First-principles data

| Crystal | Case | Theory | Remark | Result |
|---|---|---|---|---|
| (2×1)-reconstructed Si0.5Ge0.5(100) with each dimer atom capped by a single H | C atom (in C6H18N3Zr; bonded to 3 H and N; one of 6 alike) of the adsorbed product of the step Si-H* + Zr(NMe2)4 → Si-Zr(NMe2)3* + HNMe2, coverage 0.82 per nm² | r2SCAN ΔSCF on r2SCAN+rVV10 geometries | its lab check passed, but had no case like this; one random arrangement of the alloy; the product may have lower forms | binding energy Eb of the carbon 1s level with respect to the vacuum level of the surface without adsorbates (calibrated to one measured line) 290.89 eV |
| gaseous tris(N,N'-diisopropylformamidinato)indium (In(iPr-fmd)3) | C atom (bonded to 3 H and C; one of 12 alike), isolated molecule | RPBE ΔSCF on r2SCAN+rVV10 geometries | its lab check passed, but lacked some of these elements | vacuum-referenced C 1s core-level binding energy calibrated against one experimental peak 289.77 eV; C 1s chemical shift referenced to the carbon atom bonded to 4 H in the free CH4 molecule -1.07 eV |